Calculated properties

CCCHCC adsorbed on Al/Rh-terminated RhAl(110)
functional: rev-vdW-DF2
shortest adsorbate-to-substrate C–Al bond distance: 1.92 Å
shortest adsorbate-to-substrate C–Rh bond distance: 2.13 Å
max. C-C bond length (adsorbate): 1.42 Å
carbon–hydrogen bond length in the adsorbate: 1.09 Å

CH3CH(CH2)CH3* on Al-terminated Al3Ti(110)
functional: rev-vdW-DF2
shortest adsorbate-to-substrate C–Al bond distance: 2.03 Å
carbon–carbon bond length in the adsorbate: 1.53 Å

CH3CCH3 adsorbed on Al-terminated γ-TiAl(110)
functional: rev-vdW-DF2
shortest adsorbate-to-substrate C–Al bond distance: 2.03 Å
length of the longest C-H bond within the adsorbed species: 1.11 Å
carbon–carbon bond length in the adsorbate: 1.54 Å

ring-C6 adsorbed on Al/Ni-terminated NiAl(110), ring-C6: a ring of bare carbon atoms
functional: rev-vdW-DF2
shortest adsorbate-to-substrate C–Al bond distance: 1.95 Å
shortest adsorbate-to-substrate C–Ni bond distance: 2.01 Å
max. C-C bond length (adsorbate): 1.45 Å

cyclo[CCHCH2CHCHCHCHCH] on the Al termination of θ-CuAl2(001)
functional: rev-vdW-DF2
shortest adsorbate-to-substrate C–Al bond distance: 1.99 Å
max. C-C bond length (adsorbate): 1.55 Å

CH3CH2CH2C adsorbed on the Al/Sc termination of Al3Sc(111)
functional: rev-vdW-DF2
shortest adsorbate-to-substrate C–Al bond distance: 1.96 Å
shortest adsorbate-to-substrate C–Sc bond distance: 2.19 Å
shortest adsorbate-to-substrate H–Sc bond distance: 2.14 Å
max. C-C bond length (adsorbate): 1.54 Å
carbon–hydrogen bond length in the adsorbate: 1.16 Å

cyclo[C(CHC)CCCHCH] adsorbed on Al-terminated RuAl(100)
functional: rev-vdW-DF2
shortest adsorbate-to-substrate C–Al bond distance: 1.94 Å
shortest adsorbate-to-substrate C–Ru bond distance: 2.34 Å
max. C-C bond length (adsorbate): 1.47 Å

CCC adsorbed on Al-terminated Al3Ta(110)
functional: rev-vdW-DF2
shortest adsorbate-to-substrate C–Al bond distance: 1.98 Å
shortest adsorbate-to-substrate C–Ta bond distance: 2.39 Å
carbon–carbon bond length in the adsorbate: 1.32 Å

ZnEt2 adsorbed on amorphous Al2O3 with 7.2 F per nm², coverage 0.45 per nm², intact
functional: r2SCAN+rVV10
remark: one small patch, and a learned potential made the glass; the surface is metastable, as it has a lower form; at best metastable, as a reacted form is lower in r2SCAN+rVV10; a bond of the surface opens
shortest C(adsorbate)-Al(surface) bond length: 2.11 Å
largest Δd(Zn-C) on adsorption: 0.184 Å